Compound & Space group & System & Theory & Remark & Result \\
\hline
substitutional Rh (Ru site, 2.2 Å deep) in Ru/Si-terminated RuSi(110) (CsCl prototype) & - & - & BEEF-vdW on rescaled rev-vdW-DF2 geometries & the same calculation in rev-vdW-DF2 missed its lab check on pure metals & E$_{sub}$ (Rh replacing Ru, solid Rh and Ru as references) -0.19 eV; impurity segregation energy, E(this site) − E(same site type 4.2 Å deep) -0.16 eV \\
gas-phase dissociative ionization e⁻ + W(NtBu)2(NMe2)2 → W(NtBu)2(NMe2) + NMe2⁺ (rearranged) + 2 e⁻ & - & - & PBE0-D3(BJ)//ωB97X-D3(BJ) & not checked against measurements & thermochemical threshold at 0 K 9.51 eV \\
AlN & - & germanium–yttrium complex (GeAl–YAl), charge +1, atom: Ge with 4 N at 1.84 to 1.89 Å, part of the defect & r²SCAN & - & ground-state Bader charge of Ge 2.03 e \\
antipolar o-HfO$_2$ (Pbca) with 6.25% Ho cation substitution compensated by 1.56% vacancies on the O sublattice & - & fully relaxed Hf$_{30}$Ho$_2$O$_{63}$ supercell, one special quasi-random structure & LDA & not checked against measurements & pseudocubic lattice parameter, shortest axis 4.979 Å; intermediate axis length of the pseudocubic unit cell 5.021 Å; max(a$_{pc}$, b$_{pc}$, c$_{pc}$) 5.190 Å \\
Pca2_1 HfO$_2$:(La,Si) with 12.5% La and 6.25% Si on the cation sublattice and 3.12% charge-compensating V_O on the O sublattice & - & fully relaxed Hf$_{26}$La$_4$Si$_2$O$_{62}$ supercell, one special quasi-random structure & HSE & not checked against measurements & B$_{VRH}$ 180 GPa; isotropic aggregate shear modulus, (G$_V$ + G$_R$)/2 71 GPa \\
TiAlN$_2$ & I4$_1$/amd, tetragonal & bismuth diffusion by exchange with a vacancy, ordered alloy, substitutional on the N site, paired with a N vacancy & r²SCAN & not checked against measurements; activation energies built on it missed their lab check & E$_m$ in the (001) plane 3.69 eV; upper bound on the 3D migration barrier 3.76 eV; peak energy of the highest impurity–vacancy exchange step, measured from the most strongly bound impurity–vacancy pair 2.83 eV \\
near-interfacial S-vacancy defect in a stack of hexagonal BN on single-layer MoS$_2$ & - & z = 1.5 Å into the MoS$_2$ monolayer, with z = 0 at interface 1 & TASK & one site in one model; the defect moves or rebonds away from this site; includes a wider rearrangement of the stack; a broken-symmetry spin state; the same calculation in HSE06 missed its lab check & trap level E$_t$(0/-1) measured from E$_V$ of the MoS$_2$ monolayer 1.38 eV \\
bare anatase TiO2(101) & - & C atom (in C2H6N; bonded to 3 H and N; one of 2 alike) of the adsorbed product of the step Ta(NMe2)5 → Ta(NMe2)4* + NMe2*, coverage 0.86 per nm² & r2SCAN ΔSCF on r2SCAN+rVV10 geometries & not checked against measurements; the product may have lower forms & C 1s CLS relative to the C bound to 3 H and N in gas-phase PDMAT -0.05 eV; initial-state part of the C 1s shift (relative to C bonded to 3 H and N in gaseous Ta(NMe2)5) 1.16 eV; final-state (screening) part of the C 1s shift (relative to C bonded to 3 H and N in gaseous Ta(NMe2)5) -1.21 eV \\